Calculated properties

| Compound | System | Functional | Remark | Result |
|---|---|---|---|---|
| reaction IrCp(CO)* → Ir(CO)* + (Cp)* on Ir(100) | - | r²SCAN+rVV10//rev-vdW-DF2 | this method puts whole depositions too far uphill; an adsorbate's ring lies on the surface, and has nearly left its metal | reaction energy (each species adsorbed separately) -0.45 eV |
| amorphous SiO2 with a surface OH density of 4.1 nm⁻² | etch step (*O)2SiF2 + HCl(g) + NH3(g) → (*O)SiClF2 + *OH + NH3(g) (HCl breaking the Si-O back bond, with NH3 as the proton's relay; once the site has reacted with 1 HF), 1.45 nm² slab cell, reaction at the Si with starting bonds of 1.57 and 1.58 Å to F and 1.60 and 1.61 Å to O, of which the 1.61 Å one is cleaved | RPBE//r²SCAN+rVV10 | not checked against measurements; one patch of a glass that a learned potential made; one site of one small amorphous model; the surface is metastable, as it has a lower form | reaction energy (from the separated reactants to the separated products) 0.05 eV |